DFT results

Formula; Space group; Case; Functional; Remark; Result; lab value
Rh₅Y₄Sr(110) slab; P4/mmm, #123; film 9.6 angstroms in thickness; BLYP; doubtful: it includes the strain energy of another functional's geometry; surface energy 0.9 J/m^2; -
GaAs (gallium monoarsenide); P4₂/mnm, #136; (100) facet, film 17.3 angstroms in thickness; DFT (PBEsol); -; electron affinity 4.2 eV; GaAs (F-43m): electron affinity 4 eV (single crystal, (100) face, photoemission yield spectroscopy)
Pb₂SeTe; P2/m, #10; -; r2SCAN meta-GGA; -; "unit-cell edge length a 7.774 Å; lattice constant b 4.494 Å; c-axis length 11.02 Å"; -
SnPbZn₂K₄; Amm2, #38; -; PET-OMAD-S (machine-learned potential); -; E_f -0.1 eV atom⁻¹; -
PbNa₂GeCl₆; R3, #146; -; DFT (PBEsol); -; E_f -1.3 eV atom⁻¹; -
SnSr₂S₃; C2/c, #15; -; DFT (PBEsol); -; compression modulus 50 GPa; -
TaWV2S8; P-6m2; neutral S vacancy (site 4 of 4), 36-atom cell, from the pure elements; r2SCAN+D3(BJ); doubtful; formation energy E_f 3.7 eV; -
Ti2V10Cr3Mo; Pmmm; -; DFT (PBEsol); -; compression modulus 201 GPa; -
YbRu2Ge2; I4/mmm; (100) surface, 10.5 Å film; r2SCAN meta-GGA; -; "average nearest-neighbor distance 2.556 Å; extent of the slab's atomic coordinates along the surface normal 8.625 Å; closest atom–atom distance 2.386 Å"; -
Ni₂LiP₂; I4/mmm, #139; -; HSEsol; -; electronic density of states near the Fermi level (within about 0.4 eV) 0.362 states/eV per atom; -
Fe₃Cr₅Mn₃Si₅; R3m, #160; -; OFR2; -; calculated bandgap energy 0.0 eV; -
CrFeCo2; I-4m2; (100) surface, 3.5 Å film; HSEsol; -; "electronic density of states near the Fermi level (within about 0.2 eV) 0.241 states/eV per atom; spin polarisation of the electronic states near the Fermi level 15.76 %; largest local magnetic moment (spin contribution) 3.734 Bohr magnetons"; -
NiCoGe; -; film, in (101̄0) orientation,, ~11 Å thick, indexed on the ordered crystal's axes; r2SCAN meta-GGA; -; calculated bandgap energy 0.0 eV; -
In (indium metal); P4₁32, #213; (001) facet, film 4.0 angstroms in thickness; DFT (PBEsol); -; surface energy 0.5 J/m^2; In (I4/mmm): mean surface energy 0.6 J/m²
Ga₂Au₂Sr; Cmme, #67; Ga-site Hg (5-fold site), 1 of 12 replaced; r2SCAN+D3(BJ)-ATM; -; electronic density of states near the Fermi level (within about 0.4 eV) 0.406 states/eV per atom; -
CrS₂ (chromium disulfide); R3m, #160; freestanding sheet, 4-layer stack; r2SCAN+D3(BJ); -; hole effective mass mh* harmonically averaged over directions 1.692 m0; -